Calculated properties

DFT (PBEsol) run on Fe (No. 139), -0.8% uniaxial strain along [100] finished: density of states within about 0.4 eV of the Fermi energy = 1.292 states/eV per atom, highest spin magnetic moment among all atomic sites = 1.559 Bohr magnetons [lab value: unstrained Fe (γ (fcc)): ordered moment 0.7 μB (for Fe, precipitates in fcc copper, 1.5-4.6 K, neutron diffraction)]
DFT (PBEsol) run on MgZnO2 (No. 8), +1% biaxial strain in the (010) plane finished: volume = 12 A^3/atom